Calculated properties

Within r2SCAN, static, by perturbation theory, BiIrSe [P2_13] is found to have a maximum co-polarised NLO coefficient d in the static limit of 102.28 pm/V and a powder-averaged static SHG coefficient of 74.86 pm/V.
Within r2SCAN, static, by perturbation theory, Cs3I6Lu [C2] is found to have a maximum co-polarised NLO coefficient d in the static limit of 0.76 pm/V and a powder-averaged static SHG coefficient of 0.53 pm/V.
Within r2SCAN, static, by perturbation theory, AlCNSi [Pmn2_1] is found to have a maximum co-polarised NLO coefficient d in the static limit of 3.92 pm/V and a powder-averaged static SHG coefficient of 2.48 pm/V.
Within r2SCAN, static, by perturbation theory, ZnC3O3N5H5 [Cc] is found to have a maximum co-polarised NLO coefficient d in the static limit of 3.19 pm/V and a powder-averaged static SHG coefficient of 2.041 pm/V.
Within r2SCAN, static, by perturbation theory, Cs2S2O6 [P63mc] is found to have a maximum co-polarised NLO coefficient d in the static limit of 0.23 pm/V and a powder-averaged static SHG coefficient of 0.196 pm/V.
As4Se5 [P2_1] was studied in r2SCAN, static, by perturbation theory, where its maximum co-polarised NLO coefficient d in the static limit equals 16.04 pm/V and its powder-averaged static SHG coefficient equals 9.04 pm/V.
Within r2SCAN, static, by perturbation theory, Ba3Y4O9 [R32] is found to have a maximum co-polarised NLO coefficient d in the static limit of 0.41 pm/V and a powder-averaged static SHG coefficient of 0.281 pm/V.